Within r2SCAN meta-GGA, Ge3O4 (Pbam) is found to have a nearest-neighbour Ge–O distance of 1.91 Å.
Ca3In5Br12 (calcium indium bromide) (#189) was studied in r²SCAN+rVV10, where its nearest-neighbour Ca–Br distance equals 2.86 Å and its nearest-neighbour In–Br distance equals 3.14 Å.
RhPt12Sb3 (rhodium platinum antimonide) (#123) was studied in r2SCAN meta-GGA, where its nearest-neighbour Pt–Sb distance equals 2.73 Å, its smallest platinum–platinum separation d_min equals 2.79 Å and its nearest-neighbour Rh–Pt distance equals 2.79 Å.
C13H13FN2OS (#2) was studied in r²SCAN+rVV10, where its nearest-neighbour H–N distance equals 1.02 Å, its nearest-neighbour C–H distance equals 1.08 Å, its nearest-neighbour C–O distance equals 1.24 Å, its nearest-neighbour C–N distance equals 1.33 Å, its nearest-neighbour C–F distance equals 1.35 Å and its smallest carbon–carbon separation d_min equals 1.37 Å.
Within r²SCAN+rVV10, Ca8As5Cl (I-4) is found to have a nearest-neighbour Ca–As distance of 2.88 Å and a nearest-neighbour Ca–Cl distance of 3.00 Å.
Within r2SCAN meta-GGA, CaYCuS3 (calcium yttrium copper sulfide) (#62) is found to have a nearest-neighbour Cu–S distance of 2.32 Å, a nearest-neighbour Y–S distance of 2.70 Å and a nearest-neighbour Ca–S distance of 2.86 Å.
Ta2WRu intermetallic (#225) was studied in r2SCAN meta-GGA, where its nearest-neighbour Ta–Ru distance equals 2.76 Å and its nearest-neighbour Ta–W distance equals 2.76 Å.
C12H9Cl5FeN3P3 (#11) was studied in r²SCAN+rVV10, where its nearest-neighbour C–H distance equals 1.08 Å, its smallest carbon–carbon separation d_min equals 1.22 Å, its nearest-neighbour P–N distance equals 1.58 Å, its nearest-neighbour P–Cl distance equals 2.00 Å and its nearest-neighbour Fe–C distance equals 2.01 Å.
MnCu5Al2 intermetallic (#123) was studied in r2SCAN meta-GGA, where its nearest-neighbour Cu–Al distance equals 2.52 Å, its smallest copper–copper separation d_min equals 2.52 Å and its nearest-neighbour Mn–Cu distance equals 2.55 Å.
EuSc2Se4 (europium scandium selenide) (#62) was studied in r2SCAN meta-GGA, where its nearest-neighbour Sc–Se distance equals 2.67 Å and its nearest-neighbour Eu–Se distance equals 3.10 Å.
Nb6NiIr (Pm-3) was studied in r2SCAN meta-GGA, where its smallest niobium–niobium separation d_min equals 2.55 Å, its nearest-neighbour Nb–Ir distance equals 2.86 Å and its nearest-neighbour Nb–Ni distance equals 2.86 Å.
Within r2SCAN meta-GGA, Ca2ZnIn2 (C2/m) is found to have a nearest-neighbour Zn–In distance of 2.69 Å and a nearest-neighbour Ca–In distance of 3.26 Å.
Co3Ga2Al intermetallic (#123) was studied in r2SCAN meta-GGA, where its nearest-neighbour Co–Ga distance equals 2.46 Å and its nearest-neighbour Co–Al distance equals 2.47 Å.
LaYPt2Si2 (lanthanum yttrium platinum silicide) (#164) was studied in r2SCAN meta-GGA, where its nearest-neighbour Pt–Si distance equals 2.41 Å, its nearest-neighbour Y–Pt distance equals 3.12 Å and its nearest-neighbour La–Si distance equals 3.27 Å.
SrLa3VO8 (strontium lanthanum vanadium oxide) (#63) was studied in r2SCAN meta-GGA, where its nearest-neighbour V–O distance equals 1.70 Å, its nearest-neighbour La–O distance equals 2.36 Å and its nearest-neighbour Sr–O distance equals 2.37 Å.
Within r²SCAN+U, Li3MnV(PO4)2F2 (#2) is found to have a nearest-neighbour P–O distance of 1.52 Å, a nearest-neighbour Li–F distance of 1.87 Å, a nearest-neighbour V–O distance of 1.96 Å and a nearest-neighbour Mn–O distance of 2.09 Å.